Calculated properties

According to MACE-MPA-0 (machine-learned potential), Ti2Rh4Ni2B [I4/mmm] (-1% uniaxial deformation along [110]) has a V/N of 12.9 Å³ per atom.
According to v2-sregTM, CaLaSe2 [P4/mmm] (biaxial ε∥ = +1.5%, (001) plane) has a theoretical electronic band gap of 0.00 eV.
At the HSE06+D3(BJ) level, CuC2N3 [Cmcm] (+3.6% shear strain between [001] and [100]) shows an electron effective mass m* of 0.38 mₑ.
According to MACE-MPA-0 (machine-learned potential), molybdenum mononitride (MoN) [P63/mmc] (under +4.5% shear between [0001] and [11-20]) has a strain energy per atom of 12.15 meV per atom and a shear stress of 8.634 GPa.
According to r2SCAN meta-GGA, strontium metatantalate (SrTa2O6) [P-31m] (ε_biax = +2.4% in the (10-10) plane, all other strains zero) has a strain energy per atom of 10.61 meV per atom and a mean in-plane stress σ∥ (positive = tensile) of 4.962 GPa.
At the r2SCAN meta-GGA level, Ti2P [Pnma] shows an E_f of -1.16 eV atom⁻¹.
According to HSEsol, Mn2IrRh2PtAl2 [P-4m2] (ordering with P-4m2 symmetry, 67% of pairs unlike) has an electronic density of states near the Fermi level (within about 0.4 eV) of 0.143 states/eV per atom, a spin polarisation near the Fermi level of 22.83 % and a largest local spin magnetic moment μ_spin of 4.162 μB.
According to rev-vdW-DF2, Ga2S2ClI [Pmm2] has a theoretical Eg (direct) of 0.799 eV.
According to DFT (PBEsol), V2Ta3Nb2C7 [R3m] (+2.4% uniaxial deformation along [0001]) has an electronic density of states near the Fermi level (within about 0.4 eV) of 0.408 states/eV per atom, a strain energy per atom of 8.030 meV per atom and a uniaxial stress σ (positive in tension) of 10.28 GPa.
At the SOGGA level, K2PdH6 [Fm-3m] shows a VRH Poisson's ratio of 0.270, a longitudinal sound speed in the polycrystalline material of 3.487 km/s, a transverse wave speed cT in a polycrystalline solid of 1.957 km/s and a Debye temperature derived from elastic moduli of 265.7 K.
At the r2SCAN meta-GGA level, CsInTe2 [Ama2] shows a hole conductivity effective mass (directional harmonic mean) of 0.682 mₑ.
At the HSE06 hybrid DFT level, Ge6SSe3Te2 [P3m1] (ε_biax = +3% in the (0001) plane, all other strains zero) shows an average nearest-neighbour interatomic distance of 2.718 Å and a minimum first-shell coordination distance d_min of Ge of 2.620 Å.
According to DFT (PBEsol), Al4B2N2As3P [P1] has an optical absorption threshold at 10 per micron of 2.293 eV, a reflectance (589 nm) of 34.09 %, an optical constant n at 589 nm of 3.783, a k at 589 nm of 0.290, an optical constant n at 193 nm of 1.831 and a k at 193 nm of 2.737.
At the DFT-LDA level, WV3O8 [Cmmm] shows an electronic density of states near the Fermi level (within about 0.4 eV) of 0.527 states/eV per atom, a spin polarisation near the Fermi level of 60.64 % and a largest local spin magnetic moment μ_spin of 1.494 μB.
According to DFT (PBEsol), Rb2MnBr4 [Fmmm] (+2% uniaxial deformation along [001]) (remark: doubtful) has an electron effective mass m* of 4.69 mₑ.
According to HSE06 hybrid DFT, Mg3CdSn2O6 [P4mm] has a theoretical Eg (direct) of 2.156 eV.